DFT results

Task: estimate the r²SCAN molecular dynamics result for the oxygen recoil atom in indium gallium zinc oxide (Ga/Zn-ordered layered cell with b shortest and c longest, coordinated by 2 Ga and 2 Zn, 182-atom cell, 0 K, kick direction [0.39 -1 -0.17], 62° off the closest bond direction, missing the O atom 4.2 Å downrange by 0.5 Å).
Answer: peak kinetic energy of the most energetic secondary recoil for a primary recoil of 11.9 eV 0.8 eV and peak kinetic energy of the most energetic secondary recoil for a primary recoil of 13.1 eV 0.6 eV